Simulation summary

r²SCAN run on tetragonal perovskite BaTiO3, Ce incorporated on the Ti sublattice (remark: the perfect host is probably unstable at 0 K; this charge state isn't settled) finished: nearest-neighbour distance d_NN of Ce (neighbour: O), charge +1 = 2.14 Å, Ce dopant offset from the lattice site at q = +1 = 0.09 Å